DFT results

crystal, symmetry, method, remark, energy of mixing from AlIn3As4 and AlIn3Sb4 in the P-43m structure [meV/atom]
ordered Al0.25In0.75Sb0.5As0.5, Cmm2, DFT (LDA), doubtful: it includes the strain energy of another functional's geometry, 23.99